PtPb$_3$Bi in P4$_2$/mnm, No. 136, r2SCAN structure by LAK + Boltzmann transport with a constant mean free path (remark: not checked against measurements; without dispersion, so weakly bound layers or chains may lie too far apart) => relative resistivity change in a transverse magnetic field (orbital effect, averaged over three axes, B times mean free path of 100 T nm) 6.0 %, relative resistivity change in a transverse magnetic field (orbital effect, averaged over three axes, B times mean free path of 1000 T nm) 100 %, orbital contribution to the longitudinal magnetoresistance at Bλ = 100 T nm, averaged over x, y and z 2.9 %, orbital contribution to the longitudinal magnetoresistance at Bλ = 1000 T nm, averaged over x, y and z 36 %
B2 IrGa, r2SCAN structure by r²SCAN + Boltzmann transport with a constant mean free path (remark: not checked against measurements) => relative resistivity change in a transverse magnetic field (orbital effect, averaged over three axes, B times mean free path of 100 T nm) 1.7 %, relative resistivity change in a transverse magnetic field (orbital effect, averaged over three axes, B times mean free path of 1000 T nm) 47 %, orbital contribution to the longitudinal magnetoresistance at Bλ = 100 T nm, averaged over x, y and z 0.87 %, orbital contribution to the longitudinal magnetoresistance at Bλ = 1000 T nm, averaged over x, y and z 9.6 %
Heusler Rh$_2$CuSn, r2SCAN structure by r²SCAN+SOC + Boltzmann transport with a constant mean free path (remark: not checked against measurements) => relative resistivity change in a transverse magnetic field (orbital effect, averaged over three axes, B times mean free path of 100 T nm) 0.40 %, relative resistivity change in a transverse magnetic field (orbital effect, averaged over three axes, B times mean free path of 1000 T nm) 15 %, orbital contribution to the longitudinal magnetoresistance at Bλ = 100 T nm, averaged over x, y and z 0.069 %, orbital contribution to the longitudinal magnetoresistance at Bλ = 1000 T nm, averaged over x, y and z 1.7 %
Zr$_3$O in R$\bar{3}$c, No. 167, r2SCAN structure by r²SCAN + Boltzmann transport with a constant mean free path (remark: not checked against measurements) => relative resistivity change in a transverse magnetic field (orbital effect, averaged over three axes, B times mean free path of 100 T nm) 2.7 %, relative resistivity change in a transverse magnetic field (orbital effect, averaged over three axes, B times mean free path of 1000 T nm) 71 %, orbital contribution to the longitudinal magnetoresistance at Bλ = 100 T nm, averaged over x, y and z 1.0 %, orbital contribution to the longitudinal magnetoresistance at Bλ = 1000 T nm, averaged over x, y and z 14 %
Rh$_7$B$_3$ in P6$_3$mc, No. 186, r2SCAN structure by HSE06 + Boltzmann transport with a constant mean free path (remark: not checked against measurements) => relative resistivity change in a transverse magnetic field (orbital effect, averaged over three axes, B times mean free path of 100 T nm) 4.0 %, relative resistivity change in a transverse magnetic field (orbital effect, averaged over three axes, B times mean free path of 1000 T nm) 62 %, orbital contribution to the longitudinal magnetoresistance at Bλ = 100 T nm, averaged over x, y and z 1.1 %, orbital contribution to the longitudinal magnetoresistance at Bλ = 1000 T nm, averaged over x, y and z 15 %
LuPtSn in P$\bar{6}$2m, No. 189, r2SCAN structure by r²SCAN+SOC + Boltzmann transport with a constant mean free path (remark: not checked against measurements) => relative resistivity change in a transverse magnetic field (orbital effect, averaged over three axes, B times mean free path of 100 T nm) 0.43 %, relative resistivity change in a transverse magnetic field (orbital effect, averaged over three axes, B times mean free path of 1000 T nm) 15 %, orbital contribution to the longitudinal magnetoresistance at Bλ = 100 T nm, averaged over x, y and z 0.14 %, orbital contribution to the longitudinal magnetoresistance at Bλ = 1000 T nm, averaged over x, y and z 4.0 %
LaOsSi$_3$ in I4mm, No. 107, r2SCAN structure by HSE06 + Boltzmann transport with a constant mean free path (remark: not checked against measurements) => relative resistivity change in a transverse magnetic field (orbital effect, averaged over three axes, B times mean free path of 100 T nm) 0.58 %, relative resistivity change in a transverse magnetic field (orbital effect, averaged over three axes, B times mean free path of 1000 T nm) 24 %, orbital contribution to the longitudinal magnetoresistance at Bλ = 100 T nm, averaged over x, y and z 0.17 %, orbital contribution to the longitudinal magnetoresistance at Bλ = 1000 T nm, averaged over x, y and z 6.3 %
Bi$_2$Nb$_3$S$_6$ in P6$_3$/mcm, No. 193, r2SCAN structure by LAK + Boltzmann transport with a constant mean free path (remark: not checked against measurements) => relative resistivity change in a transverse magnetic field (orbital effect, averaged over three axes, B times mean free path of 100 T nm) 0.91 %, relative resistivity change in a transverse magnetic field (orbital effect, averaged over three axes, B times mean free path of 1000 T nm) 24 %, orbital contribution to the longitudinal magnetoresistance at Bλ = 100 T nm, averaged over x, y and z 0.13 %, orbital contribution to the longitudinal magnetoresistance at Bλ = 1000 T nm, averaged over x, y and z 2.2 %
Mo$_5$Ge$_3$ in I4/mcm, No. 140, r2SCAN structure by LAK + Boltzmann transport with a constant mean free path (remark: not checked against measurements) => relative resistivity change in a transverse magnetic field (orbital effect, averaged over three axes, B times mean free path of 100 T nm) 2.6 %, relative resistivity change in a transverse magnetic field (orbital effect, averaged over three axes, B times mean free path of 1000 T nm) 59 %, orbital contribution to the longitudinal magnetoresistance at Bλ = 100 T nm, averaged over x, y and z 1.4 %, orbital contribution to the longitudinal magnetoresistance at Bλ = 1000 T nm, averaged over x, y and z 21 %
ZrSb2 in Pnnm, r2SCAN structure, axes c < a < b by r²SCAN+SOC + Boltzmann transport with a constant mean free path (remark: not checked against measurements) => relative resistivity change in a transverse magnetic field (orbital effect, averaged over three axes, B times mean free path of 100 T nm) 3.3 %, relative resistivity change in a transverse magnetic field (orbital effect, averaged over three axes, B times mean free path of 1000 T nm) 90 %, orbital contribution to the longitudinal magnetoresistance at Bλ = 100 T nm, averaged over x, y and z 0.75 %, orbital contribution to the longitudinal magnetoresistance at Bλ = 1000 T nm, averaged over x, y and z 10 %
Mg3Pd in P63/mmc, r2SCAN structure by r²SCAN + Boltzmann transport with a constant mean free path (remark: not checked against measurements) => relative resistivity change in a transverse magnetic field (orbital effect, averaged over three axes, B times mean free path of 100 T nm) 2.8 %, relative resistivity change in a transverse magnetic field (orbital effect, averaged over three axes, B times mean free path of 1000 T nm) 45 %, orbital contribution to the longitudinal magnetoresistance at Bλ = 100 T nm, averaged over x, y and z 1.6 %, orbital contribution to the longitudinal magnetoresistance at Bλ = 1000 T nm, averaged over x, y and z 24 %
SrRh6As4 in P-6m2, r2SCAN structure by HSE06 + Boltzmann transport with a constant mean free path (remark: not checked against measurements) => relative resistivity change in a transverse magnetic field (orbital effect, averaged over three axes, B times mean free path of 100 T nm) 1.3 %, relative resistivity change in a transverse magnetic field (orbital effect, averaged over three axes, B times mean free path of 1000 T nm) 41 %, orbital contribution to the longitudinal magnetoresistance at Bλ = 100 T nm, averaged over x, y and z 0.74 %, orbital contribution to the longitudinal magnetoresistance at Bλ = 1000 T nm, averaged over x, y and z 17 %
Mo3Se4 in R-3, r2SCAN structure by r²SCAN+SOC + Boltzmann transport with a constant mean free path (remark: not checked against measurements) => relative resistivity change in a transverse magnetic field (orbital effect, averaged over three axes, B times mean free path of 100 T nm) 3.7 %, relative resistivity change in a transverse magnetic field (orbital effect, averaged over three axes, B times mean free path of 1000 T nm) 110 %, orbital contribution to the longitudinal magnetoresistance at Bλ = 100 T nm, averaged over x, y and z 2.0 %, orbital contribution to the longitudinal magnetoresistance at Bλ = 1000 T nm, averaged over x, y and z 42 %
LiLuSn in P6$_3$mc, No. 186, r2SCAN structure by PBEsol + Boltzmann transport with a constant mean free path (remark: not checked against measurements) => relative resistivity change in a transverse magnetic field (orbital effect, averaged over three axes, B times mean free path of 100 T nm) 11 %, relative resistivity change in a transverse magnetic field (orbital effect, averaged over three axes, B times mean free path of 1000 T nm) 250 %, orbital contribution to the longitudinal magnetoresistance at Bλ = 100 T nm, averaged over x, y and z 5.1 %, orbital contribution to the longitudinal magnetoresistance at Bλ = 1000 T nm, averaged over x, y and z 53 %
Li7Pb2 in P-3m1, r2SCAN structure by LAK + Boltzmann transport with a constant mean free path (remark: not checked against measurements) => relative resistivity change in a transverse magnetic field (orbital effect, averaged over three axes, B times mean free path of 100 T nm) 1.6 %, relative resistivity change in a transverse magnetic field (orbital effect, averaged over three axes, B times mean free path of 1000 T nm) 49 %, orbital contribution to the longitudinal magnetoresistance at Bλ = 100 T nm, averaged over x, y and z 0.58 %, orbital contribution to the longitudinal magnetoresistance at Bλ = 1000 T nm, averaged over x, y and z 11 %
Nb$_7$As$_4$ in C2/m, No. 12, r2SCAN structure, axes b < c < a by r²SCAN+SOC + Boltzmann transport with a constant mean free path (remark: not checked against measurements) => relative resistivity change in a transverse magnetic field (orbital effect, averaged over three axes, B times mean free path of 100 T nm) 5.4 %, relative resistivity change in a transverse magnetic field (orbital effect, averaged over three axes, B times mean free path of 1000 T nm) 110 %, orbital contribution to the longitudinal magnetoresistance at Bλ = 100 T nm, averaged over x, y and z 3.1 %, orbital contribution to the longitudinal magnetoresistance at Bλ = 1000 T nm, averaged over x, y and z 50 %
NbNiP$_2$ in Pnma, No. 62, r2SCAN structure, axes b < a < c by LAK + Boltzmann transport with a constant mean free path (remark: not checked against measurements) => relative resistivity change in a transverse magnetic field (orbital effect, averaged over three axes, B times mean free path of 100 T nm) 2.3 %, relative resistivity change in a transverse magnetic field (orbital effect, averaged over three axes, B times mean free path of 1000 T nm) 60 %, orbital contribution to the longitudinal magnetoresistance at Bλ = 100 T nm, averaged over x, y and z 0.88 %, orbital contribution to the longitudinal magnetoresistance at Bλ = 1000 T nm, averaged over x, y and z 20 %
La3Ni2B2N3 in I4/mmm, r2SCAN structure by LAK + Boltzmann transport with a constant mean free path (remark: not checked against measurements) => relative resistivity change in a transverse magnetic field (orbital effect, averaged over three axes, B times mean free path of 100 T nm) 2.2 %, relative resistivity change in a transverse magnetic field (orbital effect, averaged over three axes, B times mean free path of 1000 T nm) 61 %, orbital contribution to the longitudinal magnetoresistance at Bλ = 100 T nm, averaged over x, y and z 0.94 %, orbital contribution to the longitudinal magnetoresistance at Bλ = 1000 T nm, averaged over x, y and z 20 %
LuCu$_2$Si$_2$ in I4/mmm, No. 139, r2SCAN structure by r²SCAN+SOC + Boltzmann transport with a constant mean free path (remark: not checked against measurements) => relative resistivity change in a transverse magnetic field (orbital effect, averaged over three axes, B times mean free path of 100 T nm) 0.56 %, relative resistivity change in a transverse magnetic field (orbital effect, averaged over three axes, B times mean free path of 1000 T nm) 19 %, orbital contribution to the longitudinal magnetoresistance at Bλ = 100 T nm, averaged over x, y and z 0.29 %, orbital contribution to the longitudinal magnetoresistance at Bλ = 1000 T nm, averaged over x, y and z 10 %
half-Heusler MgNiBi in F$\bar{4}$3m, No. 216, r2SCAN structure by HSE06 + Boltzmann transport with a constant mean free path (remark: not checked against measurements) => relative resistivity change in a transverse magnetic field (orbital effect, averaged over three axes, B times mean free path of 100 T nm) 0.80 %, relative resistivity change in a transverse magnetic field (orbital effect, averaged over three axes, B times mean free path of 1000 T nm) 20 %, orbital contribution to the longitudinal magnetoresistance at Bλ = 100 T nm, averaged over x, y and z 1.0 %, orbital contribution to the longitudinal magnetoresistance at Bλ = 1000 T nm, averaged over x, y and z 19 %
Ag, r2SCAN structure by HSE06 + Boltzmann transport with a constant mean free path (remark: not checked against measurements) => relative resistivity change in a transverse magnetic field (orbital effect, averaged over three axes, B times mean free path of 100 T nm) 0.041 %, relative resistivity change in a transverse magnetic field (orbital effect, averaged over three axes, B times mean free path of 1000 T nm) 2.2 %, orbital contribution to the longitudinal magnetoresistance at Bλ = 100 T nm, averaged over x, y and z 0.082 %, orbital contribution to the longitudinal magnetoresistance at Bλ = 1000 T nm, averaged over x, y and z 4.3 %
La$_{11}$Ni$_4$In$_9$ in Cmmm, No. 65, r2SCAN structure, axes c < a < b by HSE06 + Boltzmann transport with a constant mean free path (remark: not checked against measurements) => relative resistivity change in a transverse magnetic field (orbital effect, averaged over three axes, B times mean free path of 100 T nm) 5.6 %, relative resistivity change in a transverse magnetic field (orbital effect, averaged over three axes, B times mean free path of 1000 T nm) 130 %, orbital contribution to the longitudinal magnetoresistance at Bλ = 100 T nm, averaged over x, y and z 2.4 %, orbital contribution to the longitudinal magnetoresistance at Bλ = 1000 T nm, averaged over x, y and z 25 %
PtHg$_2$ in P4/mmm, No. 123, r2SCAN structure by HSE06 + Boltzmann transport with a constant mean free path (remark: not checked against measurements; the lattice has imaginary phonons at 295 K in one or more functionals) => relative resistivity change in a transverse magnetic field (orbital effect, averaged over three axes, B times mean free path of 100 T nm) 0.41 %, relative resistivity change in a transverse magnetic field (orbital effect, averaged over three axes, B times mean free path of 1000 T nm) 15 %, orbital contribution to the longitudinal magnetoresistance at Bλ = 100 T nm, averaged over x, y and z 0.22 %, orbital contribution to the longitudinal magnetoresistance at Bλ = 1000 T nm, averaged over x, y and z 8.2 %
Hf3Cu4Ge2 in P-62m, r2SCAN structure by PBEsol + Boltzmann transport with a constant mean free path (remark: not checked against measurements) => relative resistivity change in a transverse magnetic field (orbital effect, averaged over three axes, B times mean free path of 100 T nm) 2.2 %, relative resistivity change in a transverse magnetic field (orbital effect, averaged over three axes, B times mean free path of 1000 T nm) 64 %, orbital contribution to the longitudinal magnetoresistance at Bλ = 100 T nm, averaged over x, y and z 0.79 %, orbital contribution to the longitudinal magnetoresistance at Bλ = 1000 T nm, averaged over x, y and z 11 %
NiRhAs in P4/nmm, No. 129, r2SCAN structure by LAK + Boltzmann transport with a constant mean free path (remark: not checked against measurements) => relative resistivity change in a transverse magnetic field (orbital effect, averaged over three axes, B times mean free path of 100 T nm) 1.2 %, relative resistivity change in a transverse magnetic field (orbital effect, averaged over three axes, B times mean free path of 1000 T nm) 42 %, orbital contribution to the longitudinal magnetoresistance at Bλ = 100 T nm, averaged over x, y and z 1.3 %, orbital contribution to the longitudinal magnetoresistance at Bλ = 1000 T nm, averaged over x, y and z 28 %
Y$_2$Ir$_3$Si$_5$ in Ibam, No. 72, r2SCAN structure, axes c < a < b by r²SCAN+SOC + Boltzmann transport with a constant mean free path (remark: not checked against measurements) => relative resistivity change in a transverse magnetic field (orbital effect, averaged over three axes, B times mean free path of 100 T nm) 3.5 %, relative resistivity change in a transverse magnetic field (orbital effect, averaged over three axes, B times mean free path of 1000 T nm) 90 %, orbital contribution to the longitudinal magnetoresistance at Bλ = 100 T nm, averaged over x, y and z 1.5 %, orbital contribution to the longitudinal magnetoresistance at Bλ = 1000 T nm, averaged over x, y and z 25 %
orthorhombic PdGe, r2SCAN structure, axes b < a < c by HSE06 + Boltzmann transport with a constant mean free path (remark: not checked against measurements) => relative resistivity change in a transverse magnetic field (orbital effect, averaged over three axes, B times mean free path of 100 T nm) 1.3 %, relative resistivity change in a transverse magnetic field (orbital effect, averaged over three axes, B times mean free path of 1000 T nm) 31 %, orbital contribution to the longitudinal magnetoresistance at Bλ = 100 T nm, averaged over x, y and z 0.52 %, orbital contribution to the longitudinal magnetoresistance at Bλ = 1000 T nm, averaged over x, y and z 11 %
HgIn in R$\bar{3}$m, No. 166, r2SCAN structure by LAK + Boltzmann transport with a constant mean free path (remark: not checked against measurements) => relative resistivity change in a transverse magnetic field (orbital effect, averaged over three axes, B times mean free path of 100 T nm) 1.1 %, relative resistivity change in a transverse magnetic field (orbital effect, averaged over three axes, B times mean free path of 1000 T nm) 28 %, orbital contribution to the longitudinal magnetoresistance at Bλ = 100 T nm, averaged over x, y and z 0.63 %, orbital contribution to the longitudinal magnetoresistance at Bλ = 1000 T nm, averaged over x, y and z 20 %
α-AuSe, r2SCAN structure, axes b < c < a by HSE06 + Boltzmann transport with a constant mean free path (remark: not checked against measurements; without dispersion, so weakly bound layers or chains may lie too far apart; its Fermi surface is small, so slight doping could change this greatly) => relative resistivity change in a transverse magnetic field (orbital effect, averaged over three axes, B times mean free path of 100 T nm) 3.3 %, relative resistivity change in a transverse magnetic field (orbital effect, averaged over three axes, B times mean free path of 1000 T nm) 210 %, orbital contribution to the longitudinal magnetoresistance at Bλ = 100 T nm, averaged over x, y and z 0.17 %, orbital contribution to the longitudinal magnetoresistance at Bλ = 1000 T nm, averaged over x, y and z 2.1 %
K4P3 in Cmcm, r2SCAN structure, axes a < b < c by HSE06 + Boltzmann transport with a constant mean free path (remark: not checked against measurements; without dispersion, so weakly bound layers or chains may lie too far apart) => relative resistivity change in a transverse magnetic field (orbital effect, averaged over three axes, B times mean free path of 100 T nm) 0.37 %, relative resistivity change in a transverse magnetic field (orbital effect, averaged over three axes, B times mean free path of 1000 T nm) 32 %, orbital contribution to the longitudinal magnetoresistance at Bλ = 100 T nm, averaged over x, y and z 0.14 %, orbital contribution to the longitudinal magnetoresistance at Bλ = 1000 T nm, averaged over x, y and z 7.2 %
BaPdSn3 in I4mm, r2SCAN structure by r²SCAN+SOC + Boltzmann transport with a constant mean free path (remark: not checked against measurements) => relative resistivity change in a transverse magnetic field (orbital effect, averaged over three axes, B times mean free path of 100 T nm) 2.0 %, relative resistivity change in a transverse magnetic field (orbital effect, averaged over three axes, B times mean free path of 1000 T nm) 51 %, orbital contribution to the longitudinal magnetoresistance at Bλ = 100 T nm, averaged over x, y and z 1.2 %, orbital contribution to the longitudinal magnetoresistance at Bλ = 1000 T nm, averaged over x, y and z 20 %
Pd$_5$InAs in P4/mmm, No. 123, r2SCAN structure by LAK + Boltzmann transport with a constant mean free path (remark: not checked against measurements) => relative resistivity change in a transverse magnetic field (orbital effect, averaged over three axes, B times mean free path of 100 T nm) 1.5 %, relative resistivity change in a transverse magnetic field (orbital effect, averaged over three axes, B times mean free path of 1000 T nm) 42 %, orbital contribution to the longitudinal magnetoresistance at Bλ = 100 T nm, averaged over x, y and z 0.30 %, orbital contribution to the longitudinal magnetoresistance at Bλ = 1000 T nm, averaged over x, y and z 10 %